PET-OMat-S (machine-learned potential) predicts that Ti2W2C3 [I4/mmm] has an energy of formation of -0.4 eV/atom.
r2SCAN gives Hf2Mo2C3 [I4/mmm] an energy of formation of -0.6 eV/atom.
revTPSS predicts that SrSnS3 [R-3c] has an energy of formation of -1.1 eV/atom.
r2SCAN gives SrCo2In2 [I4/mmm] an energy of formation of 0.2 eV/atom.
PET-OMAD-S (machine-learned potential) gives HgPb2Sn2Te5 [Imm2] an energy of formation of -0.3 eV/atom.
PBEsol gives BeZn2CdTe4 [P-42m] an energy of formation of -0.4 eV/atom.
PET-MAD-S 1.6 (machine-learned potential) predicts that Ba4Cd2BiAsSb2 [Pm] has an energy of formation of -1.0 eV/atom.
HSE06 gives Sn2GeSi2 [R-3m] (remark: doubtful: it includes the strain energy of another functional's geometry) an energy of formation of 0.2 eV/atom.
PET-OMat-S (machine-learned potential) predicts that FeRu2Al [R-3m] has an energy of formation of -0.3 eV/atom.
PET-OMat-S (machine-learned potential) predicts that Hf4NiAl [I422] has an energy of formation of -0.3 eV/atom.
MACE-MPA-0 (machine-learned potential) gives Pb2SnS2Te [P-3m1] an energy of formation of -0.4 eV/atom.
RPA@r²SCAN predicts that InGaNBi [P3m1] has an energy of formation of 0.2 eV/atom.
rVV10 predicts that TiMoSe3Te [P3m1] has an energy of formation of -0.7 eV/atom.
rev-vdW-DF2 gives SnZrSe4 [I-4] an energy of formation of -0.6 eV/atom.
r²SCAN+D4 predicts that Rb2TeO2F4 [C2/m] has an energy of formation of -2.3 eV/atom.
HSE06 gives TiTaGaAl [Pmmm] an energy of formation of -0.4 eV/atom.